Computed values

We ran r2SCAN+rVV10 on Hg₂OS (No. 3) and found that its magnetic moment per atom is 0.00 Bohr magnetons per atom. We ran the RPA on formation and cohesion (on r2SCAN's orbitals) on NbP (I41md) and found that its cohesive energy in the random-phase approximation is 6.23 eV per atom and its random-phase-approximation (RPA) formation energy is -1.08 eV per atom. When MnCu₂ (No. 57) (compare: mixture) is calculated with PBEsol, the volume V from the PBE functional revised for solids (PBEsol) is 11.57 Å^3/atom, the PBEsol formation energy is 0.109 eV per atom and the highest PBEsol on-site magnetic moment is 2.60 μ_B. We ran r2SCAN on MnN (No. 216) and found that its shear modulus is 38 GPa and its Young's modulus E is 107 GPa. When V6BiP (F4132) is calculated with r2SCAN, the bulk modulus B0 is 186 GPa. We ran r2SCAN on TaCo₆Ga (No. 225) and found that its crystallographic density Dx is 10.55 g/cm3, its signed distance to the hull of all other phases (positive above) is 220 meV atom⁻¹, its cohesive energy per atom is 4.86 eV per atom and its D(EF) is 0.64 per eV per atom. When NaLiTe (No. 129) is calculated with r2SCAN, the enthalpy of formation is -1.18 eV per atom. When La₂NiO₅ (No. 8) is calculated with r2SCAN+U, the enthalpy of formation is -2.69 eV per atom. When CuCoVO₄ (No. 63) is calculated with r2SCAN+U+rVV10 (remark: the magnetic order is undecided), the magnetic moment per atom is 0.43 Bohr magnetons per atom. When HfZr₂O₆ (No. 61) is calculated with r2SCAN, the enthalpy of formation is -3.75 eV per atom. We ran HSE06 on Zn₂RhO₄ (No. 74) and found that its theoretical Eg (direct) is 1.00 eV. When Bi₂VO₄ (No. 14) is calculated with r2SCAN+U+rVV10, the atomic volume is 15.4 Å^3/atom. When Ge₃S₅ (No. 12) is calculated with r2SCAN+rVV10, the theoretical Eg is 2.21 eV. When CoGaSe₃ (No. 4) is calculated with r2SCAN+rVV10, the largest site-resolved magnetic moment is 2.33 μ_B, the magnetisation μ0M is 0.00 T and the min(E_non-FM) − EFM is -66 meV per magnetic atom. When Sr2Mg3S5 (Pmn21) is calculated with r2SCAN, the crystallographic density Dx is 2.75 g/cm3, the signed distance to the hull of all other phases (positive above) is 34 meV atom⁻¹ and the cohesive energy per atom is 4.31 eV per atom. We ran r2SCAN+rVV10 on Zn2AlAsO6 (R3) and found that its atomic volume is 9.6 Å^3/atom.